Computed values

At the r²SCAN level, a Ge_Si-C_Si pair in beta-silicon nitride (net charge -2 e) (remark: such values missed their lab check) shows an initial-state Si 2p binding-energy shift from the perfect crystal (one atom 3.3 Å from the defect's centre) of -1.64 eV, an initial-state Si 2p binding-energy shift from the perfect crystal (one atom 3.8 Å from the defect's centre) of -1.83 eV, an initial-state Si 2p binding-energy shift from the perfect crystal (one atom 3.9 Å from the defect's centre) of -0.74 eV, an initial-state N 1s binding-energy shift from the perfect crystal (one atom 4.1 Å from the defect's centre) of -1.18 eV and an initial-state N 1s binding-energy shift from the perfect crystal (one atom 5.0 Å from the defect's centre) of -1.19 eV. At the r2SCAN + Boltzmann transport level, clean Si-terminated RhSi(001) surface (MnP-type structure) (as-cut d_12 = 0.93 Å, second layer (Rh), 1x1 surface unit cell) (remark: this method missed its lab check on pure metals) shows a diffuseness 1 - p of electron scattering (share of drift momentum lost, 0 if specular) of 0.241, an added resistivity times thickness per surface of a thick film (averaged over current directions) of 33.83 μΩ cm nm, an added resistivity times thickness per surface of a thick film (current along [010]) of 3.96 μΩ cm nm, an added resistivity times thickness per surface of a thick film (current along [100]) of 63.73 μΩ cm nm, a diffuseness 1 - p of electron scattering (share of drift momentum lost, 0 if specular) (before relaxation) of 0.330 and an added resistivity times thickness per surface of a thick film (if it were fully diffuse) of 140.52 μΩ cm nm. According to r²SCAN, a F_i-V_Si pair in diamond cubic silicon (N↑ − N↓ equivalent to 1 μB at q = 0 and 2 μB at q = -1) (remark: the spin is unsure) has a mass-weighted displacement ΔQ between the charge states (0/-1) of 2.77 amu^½ Å and a largest displacement of an atom between the charge states (0/-1) of 0.23 Å. According to GGA-PBEsol, polar orthorhombic (Pca21) HfO2 with W on 6.25% of the cation sites and compensating vacancies on 3.12% of the cation sites (stress-free, one quasi-random Hf29W2O64 cell, uniform polarization reversal with the polar and spacer layers swapping roles) (remark: not checked against measurements) has a switching barrier of 77.1 meV per formula unit, an energy of the reversed state relative to the start, with the dopants left in place of 7.1 meV per formula unit and a spontaneous polarization (half the charge switched along c) of 56.3 μC/cm².